With HSE06 on r2SCAN geometries, we obtain for an O atom (bonded to 3 In; 2.95 Å from the defect) at interstitial H (charge -1; as H on metal; nearest metals In at 1.9 Å, In at 1.9 Å, In at 2.3 Å, In at 3.0 Å and Zn at 3.6 Å) in In-Zn-O in the amorphous phase (In:Zn at. ratio 5:1) (remark: such values missed their lab check; a learned potential made the glass; usually not the lowest form at this charge) a ¹⁷O QCC (C_Q) of 4.92 MHz.
Calculations on an O atom (bonded to 1 In, 1 Ga and 2 Zn; 3.21 Å from the defect) at interstitial H (charge -1; as a hydroxyl; nearest metals Zn at 2.5 Å, Zn at 2.5 Å, In at 2.7 Å, Zn at 2.7 Å and Zn at 2.8 Å) in a-InGaZnO (In:Ga:Zn = 1:1:4) with LAK on r2SCAN geometries (remark: such values missed their lab check; a learned potential made the glass; metals trap two of the electrons, and in HSE06 such forms are almost never as stable as charge +1; includes a lasting rearrangement of the glass; the sign means little, as η is near 1) yield a ¹⁷O QCC (C_Q) of -2.13 MHz.